Computed values

When Sc$_2$SiGeO$_7$ [Cm] is calculated with PBEsol (remark: doubtful: the cell and its end members may not have kept one structure), the ΔE$_{mix}$ vs. C2/m Sc$_2$Si$_2$O$_7$ and C2/m Sc$_2$Ge$_2$O$_7$ is 4.389 meV/atom.